Computed values

compound	symmetry	functional	energy of mixing from Sc2Rh3Sn2 and Sc2Co3Sn2 in the R3m structure [meV/atom]
Co₂RhSc₂Sn₂	Cm, No. 8	PET-OMat-S (machine-learned potential)	5.650